F<sub>6</sub>LiPt (R-3); r2SCAN+D3(BJ)+SOC; formation energy -1.78 eV/atom
CrF<sub>6</sub>Zn (R-3), +2.4% strain along [0001], no Poisson relaxation; PBEsol+DMFT; calculated band gap 0.49 eV
Hg<sub>2</sub>LiS<sub>2</sub>Se<sub>2</sub>Tl (C2); PET-MAD-S 1.6 (machine-learned potential); transverse speed of sound in a polycrystal 1.490 km/s; elastic Debye temperature 166.6 K
Be<sub>4</sub>SeTe<sub>3</sub> (Amm2), (010)-plane biaxial strain: +3%; HISS; calculated smallest direct gap 2.568 eV; energy relative to the unstrained cell 13.39 meV/atom; mean in-plane stress, positive in tension 3.169 GPa
Ca<sub>3</sub>Mg<sub>3</sub>N<sub>4</sub> (C2); GGA-PBEsol; highest zone-centre vibration of the computed cell 505.1 cm⁻¹
Al<sub>3</sub>As<sub>2</sub>P (Cmc2<sub>1</sub>); r2SCAN meta-GGA; hole mass (harmonic mean over directions) 0.385 m_e
AlO<sub>5</sub>SSbZn<sub>2</sub> (P1); r2SCAN meta-GGA; density 5.484 g/cm³; mean distance to the nearest neighbour 1.937 Å; lattice constant a 5.211 Å; lattice constant b 5.332 Å; lattice constant c 5.532 Å; mean distance from the Al site to its 5 nearest neighbours 1.976 Å
AgCa<sub>2</sub>Sn (P4/mmm); BLYP (remark: doubtful); mean Fermi velocity 7.029 10⁵ m/s
AlGeMo<sub>6</sub> (Pm-3); GGA-PBEsol; transverse speed of sound in a polycrystal 3.734 km/s; elastic Debye temperature 504.4 K
hexagonal CoGeMn (P6<sub>3</sub>/mmc), +3% strain applied along the [11-20] axis; SevenNet-0 (machine-learned potential); lowest optical phonon at the zone centre (negative if imaginary) -73.00 cm⁻¹
SnGe3 (I-42d); GGA-PBEsol; formation energy 0.02 eV/atom
Pt<sub>5</sub>Ta (Cmmm); r2SCAN+rVV10; volume 15.4 Å³/atom
HfOS<sub>2</sub>Zn (Cc); PBEsol+U (remark: doubtful: the cell and its end members may not have kept one structure); energy of mixing from ZnHfO3 and ZnHfS3 in the R3c structure 0.507 meV/atom
Ba<sub>2</sub>O<sub>6</sub>PbTi (Amm2); DD-PBE0; calculated smallest direct gap 2.591 eV
Ca<sub>2</sub>F<sub>8</sub>Sn (C2/m); r2SCAN+D3(BJ)-ATM; calculated band gap 5.73 eV
Ge<sub>3</sub>Si<sub>2</sub>Sn (I-4m2), -2% strain applied along the [001] axis; r2SCAN meta-GGA; lattice constant a 4.071 Å; lattice constant c 16.90 Å; density 4.657 g/cm³; mean distance to the nearest neighbour 2.448 Å; shortest distance from Ge to its first shell of neighbours 2.418 Å; longest distance from Ge to its first shell of neighbours 2.585 Å
Na<sub>2</sub>Se<sub>4</sub>SiZn (I-4); r2SCAN meta-GGA (remark: without LO-TO splitting); highest zone-center phonon 417 cm-1
InMnSn (Pmmm); DFT-LDA; calculated band gap 0.00 eV
Al<sub>2</sub>Ni (Cmmm); r2SCAN meta-GGA; volume 13.0 Å³/atom
Mo<sub>8</sub>Ta (I4/mmm); M11-L; density of states within about 0.2 eV of the Fermi level 0.450 states/eV per atom
ilmenite-type MgO<sub>3</sub>Ti; MACE-MPA-0 (machine-learned potential); formation energy -3.12 eV/atom [experimental value: formation enthalpy -1573 kJ/mol (geikielite, rhombohedral, 298 K)]
Ag<sub>4</sub>CuIn<sub>3</sub> (P-6m2), at the lattice parameters of AuAg<sub>4</sub>In<sub>3</sub>; HSE06 hybrid DFT; calculated band gap 0.00 eV
Cd<sub>3</sub>Hg<sub>2</sub>S<sub>5</sub> (R3m), -1% strain applied along the [0001] axis; SevenNet-l3i5+D3(BJ) (machine-learned potential); lowest optical phonon at the zone centre (negative if imaginary) 18.72 cm⁻¹
SrCu2O2 (I41/amd); SevenNet-l3i5 (machine-learned potential); formation energy -1.39 eV/atom
Si<sub>2</sub>VW (P-6m2); r2SCAN meta-GGA; density 8.617 g/cm³; mean distance to the nearest neighbour 2.496 Å; lattice constant a 2.968 Å; lattice constant c 7.350 Å; mean distance from the V site to its 6 nearest neighbours 2.480 Å
SnCGeSi5 (Pmm2), +6.75% shear strain between [001] and [010]; PET-MAD-S 1.6 (machine-learned potential) (remark: without LO-TO splitting); highest zone-center phonon 684 cm-1
CaGeHIn (P3m1); optB88-vdW; lowest optical phonon at the zone centre (negative if imaginary) 119.3 cm⁻¹
VRh3 (Pm-3m), -1.5% uniaxial strain along [111]; HSE06 hybrid DFT; density of states within about 0.2 eV of the Fermi level 0.383 states/eV per atom; mean Fermi velocity 6.526 10⁵ m/s; energy relative to the unstrained cell 5.126 meV/atom; uniaxial stress, positive in tension -8.381 GPa
GaAl4As5 (I-4); AM05; formation energy -0.38 eV/atom
Ba<sub>2</sub>CdO<sub>6</sub>Te (R-3), (0001)-plane biaxial strain: +3.6%; r2SCAN meta-GGA; volume 15.3 Å³/atom
Cd2SiGeP2Bi2 (C2); DFT-LDA; transverse speed of sound in a polycrystal 1.928 km/s; elastic Debye temperature 216.7 K
BCo<sub>2</sub>In<sub>2</sub>La (P4/mmm); HSE06 hybrid DFT; magnetic moment 0.44 μB/atom